Computed values

DFT (r2SCAN) gives a Hf monovacancy in zircon-type HfO4Si (μ_tot(q = +2) = 2 μB, μ_tot(q = +1) = 1 μB, q = +1 in a metastable atomic configuration) (remark: one charge would lose its carrier to a band; from an extrapolated curve; such barriers missed their lab check, and real ones can be far lower) a classical hole-capture energy barrier from the crossing of the configuration-coordinate curves, initial charge +1 of 0.20 eV and a Marcus-theory energy barrier to hole capture, initial charge +1 of 0.19 eV.

CCSD(T)//ωB97X-D3(BJ) gives the gas-phase EI fragmentation CF3CH=CHCF3 + e⁻ → [F]⁺ + CF3CHCHCF2 + 2e⁻ (parent molecule: (E)-1,1,1,4,4,4-hexafluoro-2-butene) a thermochemical threshold at 0 K of 22.20 eV.

transition-state theory on optB88-vdW//r2SCAN+rVV10 gives tetrakis(dimethylamido)hafnium adsorbed on a full inhibitor layer of butanoic acid (bound by nPrCOOH + OH* → C4H7O2* + H2O; 3.4 per nm²), less one molecule per cell, on OH-terminated amorphous SiO2 (4.1 OH nm⁻²) (surface cell area 1.45 nm²) (remark: not checked against measurements; one patch of a glass that a learned potential made; the slab has a lower form; with estimated vibrations) a log10 of the molecular desorption rate constant in s⁻¹ at 150 °C of 8.4, a log10 of the molecular desorption rate constant in s⁻¹ at 250 °C of 11.1 and a log10 of the molecular desorption rate constant in s⁻¹ at 350 °C of 12.9.

ωB97M-V//ωB97X-D3(BJ) predicts that gas-phase PbH homolysis to Pb and H (remark: not checked against measurements; an atom's spin-orbit lowering may be too small) has a dissociation energy at 0 K of 1.98 eV.

HSE06 on r2SCAN geometries predicts that an O atom (neighbours In at 2.09 Å (which has 4 O), In at 2.31 Å (4 O), In at 2.31 Å (6 O), In at 2.43 Å (6 O); 2.53 Å from the defect) at an O vacancy holding one H (charge +1; as H on metal; the missing O was bonded to 2 In and 2 Zn; nearest metals Zn at 1.9 Å, In at 2.0 Å, In at 2.2 Å, Zn at 2.4 Å and Zn at 3.0 Å) in a-In–Ga–Zn–O with cation ratio In:Ga:Zn = 5:1:6 (remark: such values missed their lab check; a learned potential made the glass; the sign means little, as η is near 1) has a ¹⁷O NMR quadrupolar coupling parameter C_Q of 2.44 MHz and an asymmetry parameter η of the electric field gradient tensor of 0.93.

PBE0-D3(BJ) on r2SCAN+rVV10 geometries gives the reaction Si-H + H2 → Si-H + H2 of one molecule with one Si-H bond in hydrogenated amorphous silicon carbide (a-SiC:H, 42 at.% H, Si40C44H60 cell) (one site selected for low TS energy, d(Si–H) = 1.49 Å, attacked Si with 1 H and 3 C neighbors, leaving H with 1 Si) (remark: the glass is a bond-switching model) a calculated zone-center band gap of the bare supercell before adding the molecule of 4.47 eV, a calculated supercell band gap at Γ with the unreacted molecule nearby of 4.47 eV, a calculated Eg (Γ point, TS) of 4.47 eV and a calculated cell bandgap at the Γ point after the reaction of 4.47 eV.

ωB97M(2) with measured sublimation enthalpies and rev-vdW-DF2's formation energy of the solid gives the reaction Ti(N(CH3)2)3Cp(g) + 2 SiCl4(g) + 5 H2(g) → TiSi2(s) + 3 CH3NCH2(g) + 5/2 C2H4(g) + 8 HCl(g) (remark: the same calculation in ωB97M-V missed its lab check) a reaction enthalpy at 298 K of 9.59 eV.

a collision-limit estimate on CCSD(T)//PBE0-D3(BJ) predicts that the gas-phase reaction Fe(CO)4(PH3) → Fe(CO)3(PH3) + CO (remark: not checked against measurements; a ground state's spin is unsure; the program warned about an electronic state; a large T1 diagnostic) has an upper bound on log10(k∞/s⁻¹) at 200 °C of 0.7, an upper bound on log10(k∞/s⁻¹) at 300 °C of 4.0 and an upper bound on log10(k∞/s⁻¹) at 400 °C of 6.4.

DFT (r2SCAN) predicts that Lu-doped Pbcn Hf0.5Zr0.5O2 (6.25 cat.% Lu) with compensating O vacancies on 1.56% of O sites (fully relaxed, single Hf15Zr15Lu2O63 SQS) (remark: not checked against measurements) has a ΔE vs. Pca2_1 of 77.2 meV per formula unit.

r2SCAN on HSE06 geometries gives interstitial Fe in beta-Si3N4 in P63/m (charge 0, spin 1, about S6 symmetry, nucleus: N with 3 Si at 1.73 Å, 3.3 Å from the atom with the most spin, mean of 6 alike) a ¹⁴N NQCC of -2.31 MHz and a Voronoi atomic spin population ρ of -0.012 electrons.

PBE0-D3(BJ)/SMD//B3LYP-D4 with 12 explicit outer waters gives the aqueous equilibrium [Ca(OH)(H2O)6]⁺ ⇌ [Ca(OH)2(H2O)5] + H⁺ (remark: the same calculation in ωB97M-V/SMD missed its lab check; the method's mean absolute error on like measurements is 2.2 log units) a pKa value at 25 °C of 11.2.

RPBE//r2SCAN+rVV10 gives the reaction N(surface) + H2O(g) + 1/2 H2(g) → O(surface) + NH3(g) on initially bare TiN(100) with 2.8 N per 100 Å² replaced by O (0.71 nm² supercell) (remark: not checked against measurements) an avg. reaction energy, zero to current coverage of -0.47 eV and an interval-averaged reaction energy (coverage from 1.4/nm² to the current coverage) of -0.40 eV.

harmonic transition-state theory on rev-vdW-DF2 predicts that MoOF* dissociation to MoF* + O* at the (321) surface of molybdenum (remark: this method missed its lab check on barriers) has a base-10 logarithm of the forward reaction rate constant in s⁻¹ at 200 °C of 7.6, a base-10 logarithm of the forward reaction rate constant in s⁻¹ at 300 °C of 8.6, a base-10 logarithm of the forward reaction rate constant in s⁻¹ at 400 °C of 9.4 and a log10 of the reverse rate constant in s⁻¹ at 300 °C, per site at unit coverages of 7.0.

optB88-vdW//rev-vdW-DF2 predicts that cyclo-CH2CH2CHCHCH_ads at the Ni/Si-terminated NiSi(111) surface (remark: the same calculation in rev-vdW-DF2 missed its lab check) has an energy of formation from CH4(g) and H2(g) of 3.09 eV.

transition-state theory on rev-vdW-DF2//r2SCAN+rVV10 gives the reaction [C4H9S]* + Ru(EtCp)2 → EtCp* + [C4H9S]Ru(EtCp) (Ru(EtCp)2 = bis(ethylcyclopentadienyl)ruthenium) at a full inhibitor layer of butanethiol (bound by BuSH → C4H9S* + ½ H2; 6.1 per nm²), less one molecule per cell, on clean (111) surface of copper (10 Pa gas pressure, 1.48 nm² cell) (remark: not checked against measurements; a higher saddle may lie on the way; an inhibitor lifts off the surface, over an unknown barrier; an unconfirmed saddle; includes a rearrangement of the surface; the top may be a constrained point on the way into the layer; with estimated vibrations) a log10 of net reaction events per site per second at 150 °C, disregarding competing reactions of -27.4, a log10 of net reaction events per site per second at 250 °C, disregarding competing reactions of -21.7 and a log10 of net reaction events per site per second at 350 °C, disregarding competing reactions of -18.1.

DFT (r2SCAN) predicts that Pd2B in Pnnm (remark: not checked against measurements) has a SF,open/SF,total of 100 %.

transition-state theory on optB88-vdW//r2SCAN+rVV10 predicts that the reaction [C2H3O2]* + Mo(C6H6)2 → [C2H3O2]Mo(C6H6)* + C6H6 at a full inhibitor layer of acetic acid (bound by AcOH → C2H3O2* + ½ H2; 7.4 per nm²) on bare W(110) (1.48 nm² cell, gas at 10 Pa) (remark: not checked against measurements; with estimated vibrations) has an Arrhenius activation energy for desorption of the gaseous product at 250 °C of 0.76 eV and a log10 of the rate coefficient for desorption of the gaseous product in s⁻¹ at 250 °C of 9.3.

r2SCAN + T-matrix and Boltzmann transport predicts that interstitial Fe in rutile SnO2 in P42/mnm (charge +3, 5 unpaired electrons, no free-carrier scattering, 1e20 defects/cm³, averaged over directions) (remark: this method missed its lab check on dopants that give free carriers; the defect's scattering is probably a little low; leaves out scattering by the defect's spin or reorientation) has a κ_lat at 300 K with defect-induced IFC changes alone (defect mass set to zero) of 26.0 W/m-K.

PBEsol + Boltzmann transport with a constant relaxation time predicts that tetragonal Si2Y (structure optimized with r2SCAN) (remark: the same calculation in r2SCAN missed its lab check on Hall coefficients for a constant mean free path) has a low-field Hall coefficient R0 for H ∥ a at T = 295 K of -0.863 ×10⁻¹⁰ m³/C, a RH (ordinary, B → 0, B ∥ c, T = 295 K, negative if electron-like) of -4.26 ×10⁻¹⁰ m³/C and an orientationally averaged weak-field ordinary Hall coefficient at 295 K of -1.99 ×10⁻¹⁰ m³/C.

DFT (r2SCAN) predicts that a Zn atom (bonded to 4 O; 3.17 Å from the defect) at interstitial H (charge -1; as a hydroxyl; nearest metals Zn at 2.3 Å, Zn at 2.5 Å, Ga at 2.6 Å, Zn at 2.6 Å and Ga at 2.7 Å) in amorphous InGaZnO4 (remark: such values missed their lab check; a learned potential made the glass; metals trap two of the electrons, and in HSE06 such forms are almost never as stable as charge +1) has a ⁶⁷Zn quadrupole coupling constant (C_Q) of 21.8 MHz and an asymmetry parameter η of the electric field gradient tensor of 0.58.

optB88-vdW//rev-vdW-DF2 predicts that HF adsorbed on Ru(0001) (remark: the same calculation in rev-vdW-DF2 missed its lab check) has a chemisorption or physisorption energy (negative if bound) of -0.23 eV.

r2SCAN-D4//ωB97X-D3(BJ) predicts that the gas-phase dissociative electron attachment e⁻ + BF3(OMe2) → BF3⁻ + Me2O (remark: not checked against measurements) has a thermochemical threshold at 0 K of 0.99 eV.

HSE06 + one-dimensional multiphonon theory gives a Si monovacancy in 4H-CSi (at a cubic (k) Si lattice site, total spin moment 2 μB in the -2 charge state and 1 μB in the -3 charge state) (remark: the carrier changes its orbital on the way; from an extrapolated curve; such values missed their lab check badly, and real capture can be far faster) a direct MPE electron capture cross section at 300 K (initial charge -2) of 1.1e-20 cm², a direct MPE electron capture cross section at 150 K (initial charge -2) of 9.7e-22 cm², a direct MPE electron capture cross section at 450 K (initial charge -2) of 3.3e-20 cm², an electron trapping coefficient at 300 K via direct multiphonon emission, trap charge state -2 prior to capture of 2.2e-13 cm³/s and a thermal activation energy of σn near 300 K, electron capture at q = -2 of 0.08 eV.

RPBE on rescaled r2SCAN geometries gives a free-standing 1.83 nm thick (100) film of ZrN in Fm-3m (8 atomic layers, 300 K, current along [011]) (remark: not checked against measurements) a width-normalised ballistic conductance for a chemical potential shift of -0.2 eV of 22.4 G₀/nm, a width-normalised ballistic conductance for a chemical potential shift of -0.1 eV of 23.0 G₀/nm, a width-normalised ballistic conductance for a chemical potential shift of +0.1 eV of 24.3 G₀/nm and a width-normalised ballistic conductance for a chemical potential shift of +0.2 eV of 25.4 G₀/nm.

RPBE//rev-vdW-DF2 predicts that an IrSi(101) slab in Pnma, No. 62 (outer planes as cut: Si/Si/Si/Si at depths of 0.0/0.5/1.5/2.1 Å, axes: 5.6 × 3.3 × 6.3 Å) (remark: not checked against measurements; the surface reconstructs far from this termination) has an E_surf (at mid-range chemical potentials) of 2.73 J m-2.

hybrid DFT (HSE06) predicts that V_O in a-In-Ga-O (In:Ga = 1:1) (180-atom model no. 7) (remark: a learned potential made the glass; not checked against measurements; corrected for the glass's own relaxation) has a long-range migration barrier from the lowest-energy site, charge state +2 of 1.33 eV.

PBE0-D3(BJ) predicts that the gas-phase reaction AlEtCl2 → AlHCl2 + C2H4 has a magnitude of the imaginary vibrational frequency at the first-order saddle point of 662 cm-1, a C···H separation in the TS structure for the bond undergoing scission of 1.737 Å, an Al···C separation in the TS structure for the bond undergoing scission of 2.094 Å and a length of the incipient Al-H bond at the first-order saddle point of 1.653 Å.

RPBE-D3//r2SCAN+rVV10 gives NiCp2 adsorbed on amorphous HfO2 with 6.7 OH per nm² (adsorbed as the whole molecule, 0.84 per square nanometre) (remark: not checked against measurements; one small patch, and a learned potential made the glass) an E_slab+ads − E_slab − E_ads,free of -1.08 eV.

r2SCAN+rVV10 gives polar Pca2₁ ZrO2 with anion-site N at 3.12% and charge-compensating O vacancies at 1.56% of the O sites (film orientation: (111), biaxial strain: +2%, cell: Zr32O61N2) a mean Bader charge on Zr atoms of 2.67 e, a mean Bader charge on O atoms of -1.35 e and a mean Bader charge on N atoms of -1.69 e.

PBEsol on HSE06 geometries gives C on Si's site next to Zn on Si's site in diamond cubic Si in Fd-3m (charge 0, spin 1, about C3v symmetry, nucleus: Si with 4 Si at 2.35 to 2.37 Å, 2.35 Å from the atom with the most spin, mean of 6 alike) (remark: the isotropic part lacks core polarization) a ²⁹Si isotropic hf coupling (Axx + Ayy + Azz)/3 of -4.31 MHz and a ²⁹Si anisotropic HFCC A_aniso (A∥ = A_iso + 2A_aniso) of -2.10 MHz.

ωB97M-V//ωB97X-D3(BJ) predicts that the gas-phase dissociation Ta(SiMe3)F4⁺ (rearranged) → Ta(SiMe3)F3⁺ + F (remark: not checked against measurements) has a fragmentation energy at 0 K of 5.20 eV.

LC-ωPBE-D3(BJ)/SMD//B3LYP-D4 predicts that the Si-O bond-breaking step in wet etching of SiO2 (modeled by the Si(OSiH3)2Cl-OSiH3 cluster) by liquid water (pure water, 3 explicit water molecules added, via the associative pathway) (remark: this method missed its lab check; in ωB97M-V/SMD it lies below a neighboring minimum, so is no barrier from that side) has a ΔG‡ for H transfer via TS3 measured from the separated reactants at 25 °C of 55.8 kJ mol⁻¹.